crystal, space group, case, functional, result
AsScTeY, #160, "(11-20)-oriented surface, thickness t = 10.0 Å", GGA-PBEsol, DOS near EF (about ±0.2 eV) 0.407 states/eV per atom
CGeSi, #8, "v_Si (q = 0) defect (next to 1 C), pure-element reservoirs, 36-atom supercell", r²SCAN, E_f 1.14 eV